Relaxed structures from a DFT study of these cases, among others:
- HfCl4 adsorbed on a full inhibitor layer of butylphosphonic acid (bound by BuPO3H2 → PC4H10O3* + H*; 2.8 per nm²) on wurtzite CoO(0001) with 5.7 bridging OH per nm² (a model of cobalt's native oxide)
- the reaction HfCl4 → HfCl3* + Cl* at a full inhibitor layer of butylphosphonic acid (bound by BuPO3H2 → PC4H10O3* + H*; 2.8 per nm²) on wurtzite CoO(0001) with 5.7 bridging OH per nm² (a model of cobalt's native oxide)
- the reaction [C4H9O3P]H* + HfCl4 → [C4H9O3P]HfCl3* + HCl at a full inhibitor layer of butylphosphonic acid (bound by BuPO3H2 → PC4H10O3* + H*; 2.8 per nm²) on wurtzite CoO(0001) with 5.7 bridging OH per nm² (a model of cobalt's native oxide)
- the reaction HfCl4 → HfCl4* (between the inhibitors) at a full inhibitor layer of butylphosphonic acid (bound by BuPO3H2 → PC4H10O3* + H*; 2.8 per nm²) on wurtzite CoO(0001) with 5.7 bridging OH per nm² (a model of cobalt's native oxide)
- the reaction O-H* + HfCl4 → O-HfCl3* + HCl at a full inhibitor layer of butylphosphonic acid (bound by BuPO3H2 → PC4H10O3* + H*; 2.8 per nm²) on wurtzite CoO(0001) with 5.7 bridging OH per nm² (a model of cobalt's native oxide)
- HfCl4 adsorbed on a full inhibitor layer of butylphosphonic acid (bound by BuPO3H2 → PC4H10O3* + H*; 2.8 per nm²), less one molecule per cell, on wurtzite CoO(0001) with 5.7 bridging OH per nm² (a model of cobalt's native oxide)
- the reaction [C4H9O3P]* + HfCl4 → Cl* + [C4H9O3P]HfCl3* at a full inhibitor layer of butylphosphonic acid (bound by BuPO3H2 → PC4H10O3* + H*; 2.8 per nm²), less one molecule per cell, on wurtzite CoO(0001) with 5.7 bridging OH per nm² (a model of cobalt's native oxide)
- the reaction O-H* + HfCl4 → O-HfCl3* + HCl at a full inhibitor layer of butylphosphonic acid (bound by BuPO3H2 → PC4H10O3* + H*; 2.8 per nm²), less one molecule per cell, on wurtzite CoO(0001) with 5.7 bridging OH per nm² (a model of cobalt's native oxide)

They can include metastable forms and reference structures, such as a clean host or a free molecule. Learned potentials proposed many of the starting structures, and made any amorphous part.

A slab (C16Co48H60O68P4), relaxed in r2SCAN+rVV10 with the first 40 atoms held:
196
Lattice="12.7368 0 0 -6.3684 11.0304 0 0 0 30" pbc="T T F"
H 1.754 0.906 6
H 8.122 0.905 6.001
H 0.161 3.662 6
H 6.529 3.664 6.001
H -1.429 6.42 6.001
H 4.937 6.42 6
H -3.023 9.176 6.001
H 3.343 9.177 6.001
O 1.616 0.841 6.953
O 7.983 0.842 6.953
O 4.662 0.851 7.036
O 11.029 0.853 7.035
O 0.023 3.599 6.952
O 3.07 3.609 7.035
O 6.391 3.6 6.953
O 9.437 3.61 7.036
O -1.568 6.356 6.953
O 1.477 6.366 7.035
O 4.799 6.357 6.953
O 7.845 6.368 7.035
O -3.161 9.113 6.953
O -0.115 9.124 7.035
O 3.206 9.114 6.953
O 6.253 9.125 7.036
Co -0.131 1.685 7.573
Co 6.237 1.686 7.574
Co -1.722 4.443 7.574
Co 4.645 4.444 7.575
Co -3.314 7.199 7.574
Co 3.053 7.201 7.575
Co -4.906 9.958 7.574
Co 1.461 9.959 7.574
Co 3.227 1.888 7.74
Co 9.595 1.89 7.74
Co 1.635 4.645 7.739
Co 8.002 4.647 7.74
Co 0.044 7.403 7.741
Co 6.411 7.405 7.74
Co -1.549 10.16 7.74
Co 4.818 10.162 7.739
O 6.355 1.845 9.527
O -0.026 1.851 9.528
O -1.651 4.604 9.535
O -3.213 7.344 9.526
O 3.121 7.331 9.543
O -4.794 10.114 9.532
O 4.705 4.588 9.554
O 1.538 10.102 9.551
O 3.126 1.836 9.681
O 9.48 1.847 9.667
O 1.51 4.55 9.669
O 7.908 4.556 9.679
O -0.049 7.33 9.678
O 6.272 7.32 9.665
O -1.588 10.05 9.683
O 4.726 10.081 9.671
Co 1.511 0.902 10.248
Co 4.764 0.908 10.178
Co 11.11 0.941 10.204
Co 6.279 3.661 10.247
Co 7.921 6.434 10.209
Co -3.236 9.162 10.218
Co 3.101 9.154 10.227
Co 6.359 9.181 10.238
Co 7.901 0.895 10.27
Co -0.113 3.669 10.302
Co 3.117 3.696 10.323
Co 9.542 3.692 10.34
Co -1.649 6.408 10.291
Co 1.54 6.399 10.306
Co 4.672 6.403 10.28
Co 0.009 9.145 10.375
O 4.744 0.887 12.119
O 11.064 0.934 12.133
O 7.856 6.456 12.138
O 1.556 0.861 12.223
O 7.964 0.891 12.227
O -0.148 3.637 12.224
O 6.249 3.624 12.214
O 1.516 6.348 12.22
O -1.65 6.444 12.221
O 3.197 9.145 12.196
O -3.185 9.167 12.183
O 6.382 9.171 12.182
O 3.056 3.691 12.286
O 9.509 3.713 12.276
O 4.72 6.407 12.262
O 0.044 9.117 12.344
Co 4.773 10.12 12.72
Co -0.044 1.825 12.764
Co 3.155 1.819 12.762
Co 6.337 1.793 12.791
Co 7.836 4.611 12.836
Co -3.247 7.319 12.763
Co 3.084 7.291 12.808
Co -1.575 10.088 12.757
Co 4.675 4.569 12.873
Co 6.32 7.354 12.9
Co -4.775 10.061 12.852
Co 1.646 10.092 12.861
Co 9.562 1.865 12.982
Co -1.714 4.639 13.136
Co 1.439 4.552 13.094
Co -0.023 7.258 13.158
O -0.124 5.437 14.115
O 8.142 2.887 14.339
O 2.276 7.555 14.576
O 5.319 10.362 14.618
O 3.573 1.722 14.729
O 7.531 5.464 14.669
O 6.109 1.38 14.786
O -0.188 1.722 14.755
H 8.817 3.396 14.848
O -3.386 7.228 14.793
O 6.13 7.916 14.831
O -4.408 9.787 14.844
O -1.803 10.436 14.776
O 10.071 1.221 14.887
H 7.474 2.508 14.938
O 5.033 4.623 14.868
H 5.89 8.876 14.898
H -3.458 10.041 14.942
O 1.748 10.594 14.882
H 7.335 0.156 15.005
H 8.908 0.199 14.954
H 2.513 3.02 15.044
O 1.721 3.594 14.954
O 9.927 4.765 15.011
H 5.99 4.859 14.956
O -0.807 7.948 15.002
H -4.389 8.822 15.014
H 0.963 2.979 15.082
H -0.142 5.443 15.075
H -1.724 7.587 15.064
H -0.952 8.914 15.064
P 11.489 0.725 15.241
P 4.728 0.874 15.249
P 8.878 5.844 15.306
H 4.573 5.356 15.364
H 5.431 7.445 15.365
P 2.787 7.381 16.001
O 4.157 6.757 16.126
H 2.321 9.464 16.106
H 1.547 5.438 16.421
O 2.799 8.823 16.681
C 1.618 6.4 16.94
H 0.643 6.894 16.867
C 11.622 0.579 17.023
C 4.723 0.868 17.043
H 7.037 4.487 17.074
C 8.59 5.978 17.075
H -0.232 10.259 17.137
H -0.066 0.349 17.238
H 7.934 6.843 17.22
H -1.082 2.724 17.326
H 4.66 10.742 17.329
H 3.811 0.352 17.363
H 6.848 0.812 17.392
H 4.641 1.906 17.38
H 8.619 3.868 17.53
C 5.97 0.198 17.625
H 10.094 1.978 17.589
H -3.196 6.195 17.572
C 7.939 4.72 17.651
C 11.168 1.841 17.757
H 3.017 5.702 18.417
C 2.029 6.175 18.393
H 0.914 4.353 18.608
H 2.136 7.137 18.906
H 5.907 3.458 19.075
C 7.554 4.86 19.119
C 1.028 5.305 19.142
H 0.043 5.787 19.116
C -0.471 11.009 19.13
H 6.911 5.738 19.236
H 1.043 9.457 19.188
C 11.45 1.785 19.254
H -0.204 1.741 19.414
H -1.317 10.351 19.357
H 8.035 0.042 19.487
H 7.45 2.728 19.516
H 5.687 0.931 19.627
C 6.832 3.623 19.634
H -1.501 3.917 19.591
H 11.043 0.855 19.666
H 8.452 5.049 19.717
C 0.817 10.409 19.675
H 9.771 2.988 19.901
C 10.859 2.975 19.996
H 2.409 4.541 20.625
C 1.44 5.044 20.583
H 6.572 3.712 20.69
H 0.76 10.237 20.751
H -1.64 2.949 21.061
H 0.714 4.418 21.104
H 1.534 5.981 21.137

A slab (C16Co48H60O68P4), relaxed in r2SCAN+rVV10 with the first 40 atoms held:
196
Lattice="12.7368 0 0 -6.3684 11.0304 0 0 0 30" pbc="T T F"
H 1.754 0.906 6
H 8.122 0.905 6.001
H 0.161 3.662 6
H 6.529 3.664 6.001
H -1.429 6.42 6.001
H 4.937 6.42 6
H -3.023 9.176 6.001
H 3.343 9.177 6.001
O 1.616 0.841 6.953
O 7.983 0.842 6.953
O 4.662 0.851 7.036
O 11.029 0.853 7.035
O 0.023 3.599 6.952
O 3.07 3.609 7.035
O 6.391 3.6 6.953
O 9.437 3.61 7.036
O -1.568 6.356 6.953
O 1.477 6.366 7.035
O 4.799 6.357 6.953
O 7.845 6.368 7.035
O -3.161 9.113 6.953
O -0.115 9.124 7.035
O 3.206 9.114 6.953
O 6.253 9.125 7.036
Co -0.131 1.685 7.573
Co 6.237 1.686 7.574
Co -1.722 4.443 7.574
Co 4.645 4.444 7.575
Co -3.314 7.199 7.574
Co 3.053 7.201 7.575
Co -4.906 9.958 7.574
Co 1.461 9.959 7.574
Co 3.227 1.888 7.74
Co 9.595 1.89 7.74
Co 1.635 4.645 7.739
Co 8.002 4.647 7.74
Co 0.044 7.403 7.741
Co 6.411 7.405 7.74
Co -1.549 10.16 7.74
Co 4.818 10.162 7.739
O -0.028 1.857 9.529
O 6.354 1.854 9.528
O -1.655 4.6 9.535
O -3.223 7.342 9.528
O 3.121 7.339 9.542
O -4.799 10.124 9.53
O 4.709 4.59 9.555
O 1.54 10.112 9.55
O 3.121 1.842 9.681
O 9.479 1.856 9.669
O 1.512 4.556 9.67
O 7.908 4.558 9.681
O -0.05 7.333 9.675
O 6.274 7.324 9.666
O -1.59 10.055 9.682
O 4.725 10.089 9.672
Co 4.761 0.916 10.17
Co 11.109 0.95 10.206
Co 7.915 6.431 10.223
Co -3.242 9.166 10.205
Co 3.1 9.162 10.228
Co 6.357 9.186 10.234
Co 1.507 0.909 10.253
Co 7.9 0.905 10.272
Co -0.112 3.677 10.304
Co 3.119 3.701 10.324
Co 6.283 3.668 10.26
Co -1.651 6.408 10.277
Co 1.54 6.405 10.306
Co 4.671 6.407 10.274
Co 9.539 3.698 10.354
Co 0.011 9.151 10.365
O 4.738 0.894 12.112
O 11.058 0.944 12.137
O 1.553 0.868 12.229
O 7.96 0.898 12.232
O -0.142 3.639 12.224
O 6.257 3.634 12.231
O -1.648 6.436 12.207
O 1.521 6.357 12.22
O 7.833 6.44 12.157
O -3.193 9.169 12.167
O 3.195 9.153 12.198
O 6.38 9.177 12.178
O 3.062 3.698 12.288
O 9.504 3.723 12.291
O 4.712 6.412 12.254
O 0.041 9.121 12.332
Co -3.253 7.311 12.72
Co -1.582 10.089 12.733
Co 4.773 10.128 12.715
Co -0.048 1.829 12.773
Co 3.153 1.825 12.765
Co 6.331 1.795 12.785
Co 3.084 7.3 12.814
Co -4.776 10.065 12.849
Co 4.678 4.578 12.879
Co 7.835 4.614 12.895
Co 6.303 7.362 12.896
Co 1.641 10.095 12.859
Co 9.558 1.873 12.99
Co -1.705 4.638 13.138
Co 1.446 4.56 13.095
Co -0.028 7.263 13.14
O -0.116 5.449 14.105
O 8.15 2.898 14.355
O 2.296 7.552 14.59
O 5.332 10.369 14.61
O 3.572 1.719 14.733
O -3.362 7.235 14.736
O -1.799 10.434 14.744
O 6.108 1.384 14.786
O -0.205 1.737 14.767
O 7.562 5.461 14.764
O 6.113 7.913 14.829
O -4.4 9.78 14.837
O 10.062 1.208 14.891
H 7.471 2.511 14.936
H 8.822 3.394 14.88
O 5.035 4.653 14.872
H 5.879 8.874 14.898
H -3.45 10.037 14.926
O 1.738 10.586 14.881
H 7.33 0.154 15.002
H 8.903 0.186 14.956
H 2.508 3.017 15.046
O 1.717 3.591 14.95
O 9.964 4.776 15.027
H 5.989 4.883 14.987
H -1.724 7.605 15.025
O -0.8 7.956 14.989
H -4.37 8.812 14.991
H -0.938 8.923 15.044
H 0.956 2.978 15.082
H -0.132 5.459 15.065
P 11.483 0.723 15.245
P 4.728 0.865 15.24
P 8.931 5.869 15.326
H 4.568 5.373 15.381
H 5.425 7.444 15.377
P 2.782 7.376 16.022
H 2.3 9.455 16.123
O 4.152 6.759 16.174
H 1.542 5.427 16.399
O 2.773 8.817 16.705
H 0.618 6.877 16.823
H 6.855 4.038 16.899
C 1.591 6.386 16.926
C 11.613 0.548 17.024
C 4.719 0.811 17.032
C 8.824 6.163 17.098
H -0.247 10.191 17.082
H -0.068 0.353 17.241
H 8.087 6.962 17.24
H 3.805 0.288 17.333
H 4.686 10.679 17.305
H 6.843 0.732 17.372
H 4.642 1.838 17.399
H -1.173 2.681 17.406
H -2.937 6.575 17.376
C 5.963 0.118 17.594
H 10.029 1.867 17.625
H 9.171 4.134 17.743
C 11.106 1.764 17.798
C 7.042 4.486 17.88
H 6.371 5.351 17.943
C 8.489 4.959 17.977
H 2.947 5.7 18.45
C 1.95 6.149 18.391
H 0.88 4.293 18.536
H 7.311 2.583 18.893
H 5.651 3.186 18.931
H 2.011 7.105 18.923
C 6.7 3.487 18.975
H 8.694 5.232 19.018
H -0.057 5.694 19.015
C 0.94 5.241 19.084
H 1.123 9.423 19.095
C -0.474 10.891 19.094
C 11.376 1.654 19.295
H -1.291 10.192 19.301
H 8.02 0.023 19.482
H -0.277 1.629 19.461
H 5.644 0.791 19.613
C 0.84 10.334 19.626
H 10.99 0.695 19.659
H -1.62 3.762 19.735
H 9.667 2.794 19.987
H 6.877 3.914 19.966
C 10.755 2.793 20.09
C 1.29 4.977 20.541
H 2.274 4.509 20.626
H 0.78 10.106 20.691
H 0.563 4.317 21.018
H 1.32 5.909 21.111
H 10.99 2.716 21.153

A slab (C16Cl4Co48H60HfO68P4), relaxed in r2SCAN+rVV10 with the first 40 atoms held:
201
Lattice="12.7368 0 0 -6.3684 11.0304 0 0 0 27.5" pbc="T T F"
H 1.754 0.906 6
H 8.122 0.905 6.001
H 0.161 3.662 6
H 6.529 3.664 6.001
H -1.429 6.42 6.001
H 4.937 6.42 6
H -3.023 9.176 6.001
H 3.343 9.177 6.001
O 1.616 0.841 6.953
O 7.983 0.842 6.953
O 4.662 0.851 7.036
O 11.029 0.853 7.035
O 0.023 3.599 6.952
O 3.07 3.609 7.035
O 6.391 3.6 6.953
O 9.437 3.61 7.036
O -1.568 6.356 6.953
O 1.477 6.366 7.035
O 4.799 6.357 6.953
O 7.845 6.368 7.035
O -3.161 9.113 6.953
O -0.115 9.124 7.035
O 3.206 9.114 6.953
O 6.253 9.125 7.036
Co -0.131 1.685 7.573
Co 6.237 1.686 7.574
Co -1.722 4.443 7.574
Co 4.645 4.444 7.574
Co -3.314 7.199 7.574
Co 3.053 7.201 7.574
Co -4.906 9.958 7.574
Co 1.461 9.959 7.574
Co 3.227 1.888 7.74
Co 9.595 1.89 7.74
Co 1.635 4.645 7.739
Co 8.002 4.647 7.74
Co 0.044 7.403 7.741
Co 6.411 7.405 7.739
Co -1.549 10.16 7.74
Co 4.818 10.162 7.739
O -0.054 1.832 9.519
O 6.37 1.848 9.528
O -1.649 4.608 9.534
O 4.735 4.568 9.542
O 3.105 7.339 9.544
O -3.257 7.361 9.531
O -4.792 10.123 9.526
O 1.55 10.113 9.56
O 3.121 1.861 9.676
O 9.461 1.852 9.676
O 1.56 4.589 9.67
O 7.963 4.582 9.688
O -0.062 7.322 9.676
O 6.317 7.326 9.672
O -1.613 10.063 9.678
O 4.69 10.078 9.67
Co 1.512 0.914 10.224
Co 4.762 0.928 10.162
Co 11.08 0.933 10.226
Co -0.071 3.673 10.21
Co 6.334 3.675 10.233
Co -1.696 6.431 10.247
Co 4.682 6.406 10.199
Co -3.248 9.169 10.247
Co 6.344 9.206 10.206
Co 7.898 0.896 10.319
Co 3.145 3.71 10.349
Co 1.533 6.424 10.344
Co 7.932 6.429 10.313
Co 3.089 9.146 10.28
Co -0.001 9.159 10.325
Co 9.558 3.68 10.379
O 4.712 0.921 12.096
O -0.011 3.619 12.125
O 6.329 9.227 12.148
O 1.531 0.878 12.185
O 10.981 0.903 12.152
O 6.39 3.68 12.184
O 4.729 6.386 12.154
O -1.758 6.465 12.191
O -3.207 9.167 12.212
O 7.906 0.864 12.292
O 3.103 3.715 12.315
O 9.585 3.658 12.331
O 1.473 6.403 12.274
O 7.863 6.44 12.264
O -0.016 9.116 12.282
O 3.165 9.081 12.264
Co -0.099 1.8 12.679
Co 3.126 1.829 12.768
Co 6.299 1.837 12.771
Co -1.562 4.62 12.83
Co 4.761 4.558 12.809
Co 3.122 7.232 12.846
Co 6.265 7.386 12.765
Co -4.813 10.075 12.812
Co -1.61 10.122 12.765
Co 4.724 10.112 12.802
Co -3.286 7.358 12.947
Co 1.585 10.039 12.871
Co 7.946 4.604 13
Co -0.137 7.269 13.046
Co 9.504 1.828 13.093
Co 1.476 4.586 13.152
O -0.235 5.385 14.097
O 8.077 2.862 14.42
O -0.346 1.747 14.637
O 3.071 6.34 14.617
O 3.295 1.395 14.747
O 5.781 1.844 14.738
O 5.454 4.533 14.678
O 8.889 5.216 14.719
O 5.993 7.866 14.676
O 5.25 10.353 14.717
O -1.46 10.496 14.727
O -4.527 10.058 14.811
H 7.384 2.39 14.927
O 1.604 3.437 14.874
H 5.867 8.823 14.894
O 1.848 10.198 14.879
O 9.95 1.152 14.955
H 2.356 2.819 15
H 0.804 2.857 14.967
H 8.539 3.472 15.026
H 5.619 3.627 15.011
O -3.297 7.627 14.976
O -0.549 8.022 14.956
H -0.541 9.001 15.017
H -4.05 10.888 15.019
H 2.476 10.961 15.035
H -0.246 5.387 15.057
H -1.5 7.822 15.116
H -3.966 9.296 15.076
P 4.678 0.891 15.243
P 11.405 0.746 15.27
H 2.251 9.441 15.348
H 5.127 5.08 15.425
H 6.589 7.465 15.35
P 8.949 6.355 15.733
P 3.216 6.622 16.097
O 3.139 8.193 16.323
H 1.625 4.96 16.401
O 7.574 6.639 16.387
H -1.602 6.215 16.574
O 4.542 6.108 16.691
H 0.97 6.573 16.699
H 9.439 3.875 16.923
C 1.809 5.902 16.925
H 3.925 8.521 16.854
C 4.652 0.928 17.028
C 11.657 0.863 17.034
H 0.968 1.55 17.045
C -2.573 5.94 16.998
H 6.67 0.118 17.068
H -1.439 9.265 17.097
H -1.586 4.034 17.235
H -5.571 10.834 17.181
H 3.673 0.56 17.349
H 11.244 1.84 17.299
H 4.7 1.987 17.303
H 11.028 0.12 17.531
C 0.371 0.755 17.51
C -2.563 4.467 17.477
Cl 6.684 3.965 17.62
C 5.774 0.122 17.699
H -2.745 6.622 17.836
H 0.937 8.811 17.794
Cl 5.521 8.706 17.911
C -1.02 9.718 18.002
Hf 6.229 6.332 18.052
H 0.563 4.002 18.387
C 1.939 5.646 18.421
C 0.126 8.868 18.525
H 6.059 0.621 18.629
H 2.824 5.035 18.607
H -0.203 7.85 18.746
H -1.836 9.738 18.733
H 9.107 2.295 18.816
H -0.178 5.542 18.775
C 0.473 0.859 19.029
C 9.882 4.309 18.966
C 0.71 4.928 18.96
H 2.099 6.581 18.966
H 2.542 1.501 19.16
H 8.931 4.789 19.184
H -4.054 10.774 19.24
H 0.073 1.826 19.354
H 10.782 2.364 19.374
C 9.814 2.863 19.427
Cl 8.001 7.154 19.432
H 0.54 9.287 19.445
H 12.572 0.092 19.478
C 1.895 0.707 19.543
H -2.107 4.858 19.547
Cl 4.962 5.791 19.973
C 0.82 4.603 20.442
H 9.474 2.806 20.463
H 1.93 0.752 20.632
H 1.689 3.969 20.636
H -0.067 4.079 20.804
H 0.939 5.513 21.034

A slab (C16Cl4Co48H60HfO68P4), relaxed in r2SCAN+rVV10 with the first 40 atoms held:
201
Lattice="12.7368 0 0 -6.3684 11.0304 0 0 0 27.5" pbc="T T F"
H 1.754 0.906 6
H 8.122 0.905 6.001
H 0.161 3.662 6
H 6.529 3.664 6.001
H -1.429 6.42 6.001
H 4.937 6.42 6
H -3.023 9.176 6.001
H 3.343 9.177 6.001
O 1.616 0.841 6.953
O 7.983 0.842 6.953
O 4.662 0.851 7.036
O 11.029 0.853 7.035
O 0.023 3.599 6.952
O 3.07 3.609 7.035
O 6.391 3.6 6.953
O 9.437 3.61 7.036
O -1.568 6.356 6.953
O 1.477 6.366 7.035
O 4.799 6.357 6.953
O 7.845 6.368 7.035
O -3.161 9.113 6.953
O -0.115 9.124 7.035
O 3.206 9.114 6.953
O 6.253 9.125 7.036
Co -0.131 1.685 7.573
Co 6.237 1.686 7.574
Co -1.722 4.443 7.574
Co 4.645 4.444 7.574
Co -3.314 7.199 7.574
Co 3.053 7.201 7.574
Co -4.906 9.958 7.574
Co 1.461 9.959 7.574
Co 3.227 1.888 7.74
Co 9.595 1.89 7.74
Co 1.635 4.645 7.739
Co 8.002 4.647 7.74
Co 0.044 7.403 7.741
Co 6.411 7.405 7.739
Co -1.549 10.16 7.74
Co 4.818 10.162 7.739
O -0.01 1.787 9.538
O 6.351 1.841 9.518
O -1.596 4.612 9.521
O 4.752 4.607 9.529
O 3.092 7.33 9.544
O -3.239 7.386 9.523
O 1.537 10.071 9.547
O -4.803 10.129 9.565
O 3.097 1.794 9.679
O 9.51 1.848 9.672
O 1.565 4.564 9.678
O 7.938 4.602 9.673
O -0.037 7.322 9.67
O 6.249 7.373 9.672
O -1.612 10.043 9.685
O 4.693 10.087 9.677
Co 4.752 0.902 10.184
Co 7.91 0.875 10.203
Co -0.057 3.621 10.215
Co 6.316 3.667 10.212
Co -1.673 6.444 10.222
Co 7.898 6.484 10.208
Co 11.122 0.923 10.268
Co 3.187 3.659 10.258
Co 9.567 3.711 10.274
Co 1.536 6.413 10.347
Co 4.652 6.418 10.262
Co 3.097 9.137 10.277
Co -3.253 9.183 10.293
Co 6.334 9.232 10.281
Co 1.514 0.89 10.378
Co -0.012 9.139 10.371
O 4.755 0.888 12.115
O -0.001 3.517 12.147
O -1.716 6.481 12.149
O 7.794 6.534 12.14
O 8.002 0.838 12.154
O 11.061 0.945 12.201
O 3.25 3.64 12.204
O 6.401 3.648 12.157
O 9.582 3.772 12.223
O 4.639 6.392 12.221
O 3.174 9.065 12.239
O 6.329 9.311 12.24
O 1.438 6.327 12.288
O -0.018 9.055 12.318
O -3.209 9.16 12.273
O 1.556 0.909 12.388
Co 6.4 1.798 12.678
Co 9.506 1.919 12.814
Co 1.597 4.467 12.788
Co -1.499 4.644 12.758
Co 7.944 4.691 12.763
Co 6.203 7.434 12.797
Co 1.581 10.046 12.805
Co -1.575 10.098 12.807
Co 3.221 1.829 12.893
Co 4.821 4.574 12.868
Co -3.303 7.297 12.86
Co -4.781 10.081 12.949
Co 4.684 10.141 12.879
Co -0.099 1.793 13.011
Co 3.039 7.245 12.957
Co -0.134 7.185 13.201
O -0.492 5.328 14.301
O 6.36 1.523 14.612
O 8.959 2.406 14.677
O 1.511 3.835 14.699
O 7.649 5.113 14.652
O 4.15 10.734 14.687
O 3.829 1.858 14.79
H 0.638 4.344 14.803
O 5.151 4.476 14.798
O -3.483 7.084 14.846
O 2.235 7.401 14.766
O 1.646 9.954 14.813
O -1.622 10.575 14.782
O -0.671 1.726 14.916
H 8.02 2.267 14.912
O -0.931 8.01 14.907
H 6.05 4.843 14.981
H -1.205 5.303 14.974
Cl 5.817 7.816 14.968
H 1.798 8.983 14.963
O -4.239 9.696 14.985
H -3.297 10.017 15.029
H 2.534 10.341 15.008
H 9.299 3.274 15.052
H -4.14 8.705 15.061
H -0.995 8.979 15.062
P 5.054 1.012 15.221
H -1.804 7.632 15.155
H 2.166 4.305 15.282
H 4.466 4.922 15.372
O 9.948 4.728 15.538
P 8.8 5.719 15.486
P 11.364 0.561 15.634
H 2.638 1.566 15.717
H 1.05 1.647 15.763
O 3.138 5.421 16.081
O 1.82 1.229 16.202
P 2.539 6.802 16.162
O 6.092 10.717 16.279
H 9.323 1.241 16.647
H 0.328 6.16 16.595
H 4.325 7.953 16.573
C 10.325 1.028 17.016
C 5.241 1.105 16.996
H 7.431 6.863 17.035
O 3.441 7.825 16.968
H 7.277 0.39 17.073
C 8.173 6.067 17.12
C 1.035 6.811 17.12
H 0.613 7.82 17.071
H 5.5 2.149 17.21
H 6.737 4.451 17.216
H -0.296 10.159 17.202
H 10.681 3.123 17.362
Hf -5.018 10.453 17.379
C 6.31 0.147 17.525
H 4.281 0.911 17.48
H 10.267 0.102 17.602
Cl -2.93 9.289 17.618
H -3.733 6.471 17.709
C 7.563 4.85 17.818
C 10.821 2.176 17.893
H 8.31 4.05 17.892
H -0.844 2.08 18.095
H 1.693 5.386 18.605
C 1.216 6.371 18.571
Cl 6.469 8.829 18.573
H -0.754 5.561 18.826
C 6.422 0.176 19.043
H 8.986 2.132 19.009
H 6.27 5.979 19.102
H 1.894 7.063 19.079
H 2.045 10.337 19.104
Cl 1.484 0.871 19.216
C 10.062 2.183 19.218
C 7.044 5.213 19.206
H -0.644 7.275 19.17
C -0.121 6.32 19.302
H 0.74 9.171 19.306
H 6.708 1.182 19.365
H 5.677 3.539 19.417
H -0.932 11.01 19.478
H 10.087 4.323 19.558
C 1.06 10.185 19.554
H 10.306 1.268 19.769
H 7.853 5.678 19.779
C 6.492 4.018 19.967
H 7.268 3.269 20.137
C 10.368 3.401 20.074
H -1.302 3.46 20.3
H 1.176 10.241 20.638
C 0.036 6.02 20.784
H 6.101 4.315 20.941
H 0.563 5.075 20.941
H 9.827 3.371 21.021
H -0.93 5.951 21.285
H 0.614 6.805 21.278
